Q: What does r²SCAN ΔSCF on r²SCAN+rVV10 geometries give for a surface Hf atom (bonded to 6 O, and to As of the adsorbate; 3.3 Å below the adsorbate-free surface's top heavy atom) beside intact adsorbed AsH3 on amorphous HfO<sub>2</sub> surface at a coverage of 6.7 OH per nm² (0.84 nm⁻² coverage) (remark: its lab check passed, but had no case like this; one small patch, and a learned potential made the glass; its calibration, in a metal, may not carry over; less sure for a transition metal in a compound)?
A: The Hf 4f7/2 binding energy (referenced to the vacuum level of the adsorbate-free surface, calibrated to one measured line) is 20.77 eV.

Task: estimate the r²SCAN result for Si on O's site in ceria (CeO2) (space group Fm-3m).
Answer: Bader charge on Si for defect charge state q = +6 3.30 e

Q: What does LAK on r²SCAN geometries give for an In atom (bonded to 5 O and 1 H; to 6 O without the defect; 1.84 Å from the defect) at an O vacancy holding one H (charge -1; as H on metal; the missing O was bonded to 1 In and 2 Ga; nearest metals Zn at 1.7 Å, In at 1.8 Å, In at 2.3 Å, In at 2.4 Å and Ga at 3.5 Å) in non-crystalline In–Ga–Zn oxide with [In]:[Ga]:[Zn] = 4:1:1 (remark: such values missed their lab check, which had only other elements; a learned potential made the glass; metals trap two of the electrons, and in HSE06 such forms are almost never as stable as charge +1)?
A: The C_Q(¹¹⁵In) is -57 MHz.

Task: estimate the PBEsol (partly with r²SCAN force constants) + T-matrix and Boltzmann transport result for substitutional Ge on the Si site in 4H-carborundum (4H, Si(h) site, neutral defects at 1×10²⁰ cm⁻³, directionally averaged) (remark: the same calculation in r2SCAN missed its lab check).
Answer: κ<sub>lat</sub> at room temperature with the defects modeled as pure mass disorder 220 W/(m·K) and lattice thermal conductivity κ<sub>L</sub> at room temperature including only the force-constant perturbation of the defect 407 W/(m·K)